Simulation summary

Compound & Symmetry & Case & Theory & Remark & Nearest-neighbor Si-O distance (charge state +3) [Å] & Δr(Si) from the lattice site, q = +3 [Å] & Nearest-neighbor Si-O distance (charge state +2) [Å] & Δr(Si) from the lattice site, q = +2 [Å] & Nearest-neighbor Si-O distance (charge state 0) [Å] & Δr(Si) from the lattice site, q = 0 [Å] \\
\hline
orthorhombic ZnMgO$_2$ & #26 & silicon at the oxygen position, ordered alloy, substitution at a 2a site surrounded by 2 magnesium and 2 zinc atoms, on average 1.98 Å away & DD-RSH-CAM & this charge state isn't settled & 1.66 & 2.12 & 1.68 & 2.19 & 1.69 & 2.22 \\